DFT (r2SCAN) gives Hf2CoCu (P21/m) an electronic density of states N(EF) with SO coupling of 0.59 per eV per atom and a binding energy per atom relative to free atoms (SOC included) of 5.38 eV per atom.
DFT (r2SCAN) gives ScCo6Sn6 (P6/mmm) an electronic density of states N(EF) with SO coupling of 0.58 per eV per atom.
DFT (r2SCAN) predicts that Ba2Au6InGa (C2/m) has an electronic density of states N(EF) with SO coupling of 0.34 per eV per atom.
r2SCAN+rVV10 gives Ag3SnSe4 (I-42m) an electronic density of states N(EF) with SO coupling of 0.65 per eV per atom.
DFT (r2SCAN) gives ScRuSn4 (I4/mcm) an electronic density of states N(EF) with SO coupling of 0.47 per eV per atom.
DFT (r2SCAN) gives Zr3Pt2 (P4/mbm) an electronic density of states N(EF) with SO coupling of 1.02 per eV per atom and a binding energy per atom relative to free atoms (SOC included) of 6.33 eV per atom.
DFT (r2SCAN) predicts that La2Au5Sn3 (C2/c) has an electronic density of states N(EF) with SO coupling of 0.45 per eV per atom.
r2SCAN+U+rVV10 gives LiTlVI6 (C2) an electronic density of states N(EF) with SO coupling of 0.54 per eV per atom.
DFT (r2SCAN) gives NiAgBi2 (P-3m1) an electronic density of states N(EF) with SO coupling of 0.37 per eV per atom.
DFT (r2SCAN) predicts that Sr2Ni3PdSb4 (P-4m2) has an electronic density of states N(EF) with SO coupling of 0.56 per eV per atom.
DFT (r2SCAN) gives Ti2CuAu2 (C2/m) an electronic density of states N(EF) with SO coupling of 0.52 per eV per atom.
DFT (r2SCAN) predicts that CrPt6Zn (P4/mmm) has an electronic density of states N(EF) with SO coupling of 1.16 per eV per atom and a binding energy per atom relative to free atoms (SOC included) of 4.82 eV per atom.
DFT (r2SCAN) gives ScZr2NiAu2Al3 (Amm2) an electronic density of states N(EF) with SO coupling of 0.51 per eV per atom.
r2SCAN+rVV10 predicts that La6CuSb2 (P-62m) has an electronic density of states N(EF) with SO coupling of 0.80 per eV per atom.
DFT (r2SCAN) predicts that Ba3In2PaO9 (P-3m1) has an electronic density of states N(EF) with SO coupling of 0.50 per eV per atom.
DFT (r2SCAN) predicts that K3Au5Pb (Imma) has an electronic density of states N(EF) with SO coupling of 0.20 per eV per atom.
r2SCAN+rVV10 predicts that Ca5Al2Bi6 (Pbam) has an electronic density of states N(EF) with SO coupling of 0.16 per eV per atom.
DFT (r2SCAN) predicts that NbIr (P4/mmm) has an electronic density of states N(EF) with SO coupling of 0.77 per eV per atom and a binding energy per atom relative to free atoms (SOC included) of 6.95 eV per atom.
DFT (r2SCAN) predicts that DyAgSb2 (P4/nmm) has an electronic density of states N(EF) with SO coupling of 0.28 per eV per atom.
DFT (r2SCAN) gives NbFePt4 (C2/m) an electronic density of states N(EF) with SO coupling of 0.57 per eV per atom and a binding energy per atom relative to free atoms (SOC included) of 5.75 eV per atom.
DFT (r2SCAN) gives ZrTiGe2Sb2 (P4mm) an electronic density of states N(EF) with SO coupling of 0.37 per eV per atom.
r2SCAN+rVV10 gives Y4Rh3Bi8 (P-4m2) an electronic density of states N(EF) with SO coupling of 0.59 per eV per atom.
DFT (r2SCAN) predicts that V4PtGa (Cmc21) has an electronic density of states N(EF) with SO coupling of 0.65 per eV per atom.
DFT (r2SCAN) predicts that TiW2Ir9 (P4/mmm) has an electronic density of states N(EF) with SO coupling of 0.38 per eV per atom and a binding energy per atom relative to free atoms (SOC included) of 6.94 eV per atom.